Simulation summary

r²SCAN+rVV10 predicts that aluminum cluster containing 2 atoms on alpha-cristobalite SiO₂(101), single silanol density 4.9 per nm² (unreacted with the surface) (remark: this method missed its lab check) has an energy of the heaped or upright form less the flat-lying form of 0.11 eV.
RPBE gives Ni_6 on O-terminated TiN(111), O filling every site of the next N layer (unreacted with the surface) (remark: the same calculation in r2SCAN+rVV10 missed its lab check; an idealized termination) an energy of the heaped or upright form less the flat-lying form of -0.68 eV.